| compound | symmetry | case | method | remark | result | experiment |
|---|---|---|---|---|---|---|
| VW3NiSi7 | Pmm2 | - | PET-OMat-S (machine-learned potential) | - | formation energy 0.1 eV/atom | - |
| SrNi2P2 | I4/mmm | - | DFT-PBEsol | - | mean atomic volume 16 A^3/atom | - |
| NaHg | Cmcm | - | PET-OMAD-S (machine-learned potential) | - | formation energy -0.2 eV/atom | formation enthalpy = -42.6 kJ/mol (298 K) |
| C2N2Te3 | Pnma | - | rVV10 | doubtful | m_h* (harmonic average over directions) 0.724 mₑ | - |
| ordered TaW0.8Mo0.2 | P4/mmm | +1.5% strain applied along the [110] axis | DFT-PBEsol | - | mean atomic volume 17 A^3/atom | - |
| SOI2 | P21/m | - | MACE-MPA-0+D3(BJ) (machine-learned potential) | doubtful: it relaxed to a cell whose proportions differ from the given one's by over 8% | formation energy -0.6 eV/atom | - |
| MgNi2Zn3Si2 | P3m1 | - | DFT (r2SCAN) | - | mean atomic volume 14 A^3/atom | - |
| SbS2 | C2/m | - | HSE06+D3 | - | lattice constant a 12.32 Å; lattice parameter b 3.890 Å; unit-cell parameter c 7.015 Å; ρ 3.952 g/cm^3; ⟨d_NN⟩ 2.305 Å; interaxial angle β in the conventional cell 111.7 deg | - |
| Ba2TiNbO6 | P4/mmm | - | r²SCAN+rVV10 | - | average DOS within approximately ±0.2 eV of the Fermi level 0.213 states/eV per atom | - |
| Pb8Se5STe2 | F222 | - | r²SCAN0 | - | calculated minimum vertical band gap 1.470 eV | - |
| Sn3Ge5Si6 | Cm | - | PET-MAD-S 1.6 (machine-learned potential) | - | formation energy 0.1 eV/atom | - |
| Mg5BeSSe5 | R3 | - | hybrid DFT (HSE06) | - | bulk modulus B_0 55 GPa | - |
| TiSi | Cmmm | +1% strain applied along the [001] axis | hybrid DFT (HSE06) | - | calculated band gap E_g 0.0 eV | unstrained TiSi (Pnma): band gap = 0 eV (metallic, no gap) |
| CuAlSTe | Ama2 | - | MS2 | doubtful: it includes the strain energy of another functional's geometry | formation energy -0.5 eV/atom | - |
| Hf2O3 | C2/m | +0.75% strain applied along the [010] axis | DFT-PBEsol | - | average DOS within approximately ±0.2 eV of the Fermi level 0.368 states/eV per atom; elastic strain energy 0.465 meV atom⁻¹; uniaxial stress σ (positive in tension) 1.419 GPa | - |
| Ta2WMoN4 | P3m1 | pressure: 2 GPa | DFT (r2SCAN) | - | calculated band gap E_g 0.0 eV | - |